According to DD-RSH-CAM, K substituting for Ba in GaYBa$_{2}$Te$_{5}$ (Cmc2$_{1}$) (Wyckoff site 4a, x = 0, y = 0.13, z = 0.36) (remark: further charges may be stable) has a charge-state transition level (+1/−1) referenced to the VBM of 0.18 eV and a charge-state transition level (+1/−1) under the CBM of 1.17 eV.

At the HSE06 hybrid DFT level, Zr substituting for La in Mo$_{4}$La$_{3}$O$_{16}$F (P$\bar{1}$) (2i site at (0.22, 0.72, 0.38)) (remark: further charges may be stable) shows a charge-state transition level (+1/0) referenced to the VBM of 4.32 eV and a charge-state transition level (+1/0) under the CBM of 0.77 eV.

According to r2SCAN meta-GGA, S substituting for O paired with S substituting for O in monoclinic HfO$_{2}$ (remark: the host may rearrange around S_O–S_O(+8); S_O–S_O(+8) may not be converged; S_O–S_O(+6) may not be converged; the host may rearrange around S_O–S_O(+6); a level of S_O–S_O may be missing) has a charge-state transition level (+8/+6) referenced to the VBM of -0.09 eV.

At the HSE06 hybrid DFT level, C substituting for P in Ga$_{4}$CdP$_{4}$S (R3m) (Wyckoff site 3a, x = 0, y = 0, z = 0.25) shows a charge-state transition level (0/−1) referenced to the VBM of 0.06 eV and a charge-state transition level (0/−1) under the CBM of 2.30 eV.

According to r2SCAN+rVV10 with HSE06 band edges, an As antisite on the In site in In$_{8}$As$_{7}$P (F$\bar{4}$3m) (Wyckoff position 16e at (0.13, 0.13, 0.13)) (remark: further charges may be stable) has a charge-state transition level (+1/0) referenced to the VBM of 0.53 eV and a charge-state transition level (+1/0) under the CBM of 0.00 eV.

According to HSE06 hybrid DFT, Al vacancy in Al8SbAs7 (F-43m) (site 16e at 0.13 0.13 0.13) (remark: further charges may be stable) has a charge-state transition level (−2/−3) referenced to the VBM of 1.63 eV and a charge-state transition level (−2/−3) under the CBM of 0.06 eV.

At the HSE06 hybrid DFT level, F substituting for O in ZnCdO$_{2}$ (Pna2$_{1}$) (Wyckoff site 4a, x = 0.06, y = 0.61, z = 0.36) shows a charge-state transition level (+1/0) referenced to the VBM of 1.58 eV and a charge-state transition level (+1/0) under the CBM of 0.02 eV.

According to r2SCAN+rVV10 with HSE06 band edges, a native Hf interstitial in HfI$_{4}$ (C2/c) has a charge-state transition level (+1/0) referenced to the VBM of 2.09 eV, a charge-state transition level (+1/0) under the CBM of 0.77 eV, a charge-state transition level (0/−1) referenced to the VBM of 2.49 eV and a charge-state transition level (0/−1) under the CBM of 0.38 eV.

According to HSE06 hybrid DFT, Si on Ga's site in GaAlO3 (R32) has a charge-state transition level (+1/0) referenced to the VBM of 6.00 eV and a charge-state transition level (+1/0) under the CBM of 0.03 eV.

At the HSE06 hybrid DFT level, the H interstitial in bromellite (BeO) shows a charge-state transition level (+1/−1) referenced to the VBM of 5.51 eV and a charge-state transition level (+1/−1) under the CBM of 4.07 eV.

According to PBE0, Mg substituting for Ge in quartz-type GeO$_{2}$ (remark: the host may rearrange around Mg_Ge(0); the host may rearrange around Mg_Ge(+1)) has a charge-state transition level (+1/0) referenced to the VBM of 1.11 eV.

At the r2SCAN with HSE06 band edges level, the N vacancy in Ga$_{7}$InN$_{8}$ (Cm) (Wyckoff site 2a, x = 0.69, y = 0, z = 0.0) (remark: further charges may be stable) shows a charge-state transition level (+3/+1) referenced to the VBM of 0.61 eV, a charge-state transition level (+3/+1) under the CBM of 2.08 eV, a charge-state transition level (+1/0) referenced to the VBM of 2.67 eV and a charge-state transition level (+1/0) under the CBM of 0.02 eV.

According to HSE06 hybrid DFT, C substituting for As in Ga$_{8}$As$_{7}$P (F$\bar{4}$3m) (Wyckoff site 4a, x = 0, y = 0, z = 0) has a charge-state transition level (0/−1) referenced to the VBM of 0.03 eV and a charge-state transition level (0/−1) under the CBM of 1.46 eV.

At the PBE0 level, the H interstitial paired with Ge substituting for Ga in beta-Ga$_{2}$O$_{3}$ shows a charge-state transition level (+2/0) referenced to the VBM of 4.15 eV.

At the r2SCAN with HSE06 band edges level, F substituting for S in ZnLa$_{2}$BaS$_{5}$ (I4/mcm) (4c position, (x, y, z) = (0, 0, 0)) shows a charge-state transition level (+1/0) referenced to the VBM of 2.32 eV and a charge-state transition level (+1/0) under the CBM of 0.02 eV.

According to r2SCAN with HSE06 band edges, a Sr antisite on the Zn site in ZnSrF$_{4}$ (I4$_{1}$/a) has a charge-state transition level (+1/0) referenced to the VBM of 1.83 eV and a charge-state transition level (+1/0) under the CBM of 5.78 eV.